Calculated properties

r2SCAN gives the (110) surface plane of Sn2AgTh [#123] a WF of 4.0 eV.
r2SCAN gives the (102) surface plane of Hg3Ca5 [#140] a WF of 3.0 eV.
r2SCAN gives the (010) surface plane of Ga3Co2Sr [#63] a WF of 3.2 eV.
r2SCAN predicts that the (201) surface plane of ZnAgCa [#62] has a WF of 3.2 eV.
r2SCAN gives the (114) surface of Ta3Pt4 [I4/mmm] a WF of 4.4 eV.
r2SCAN predicts that the (101) surface of Nb2Pd [I4/mmm] has a WF of 3.4 eV.
r2SCAN predicts that the (102) surface plane of AlNiTa4 [#124] (non-spin-polarized) has a WF of 4.1 eV.
r2SCAN gives the (112) surface of UIr2Ge2 [P4/nmm] a WF of 4.2 eV.
When the (111) surface of Fe (Im-3m) is measured, the work function is 4.81 eV (bcc, single crystal, (111) face, photoemission). r2SCAN gives the (111) surface of bcc Fe [Im-3m] a WF of 3.8 eV.
r2SCAN predicts that the (310) surface plane of zircon-type CrYO4 has a WF of 5.2 eV.
r2SCAN predicts that the (100) surface plane of V4O9 [#62] has a WF of 6.4 eV.
PBEsol gives the (401) surface of Ti5Sn2 [C2/m] a WF of 4.2 eV.